According to DFT (PBEsol), the (11-20) surface of PtSeTe [P3m1] (5.9 Å film) has a mean nearest-neighbor separation of 2.510 Å, an extent of the slab's atomic coordinates along the surface normal of 3.737 Å and a smallest interatomic separation of 2.427 Å.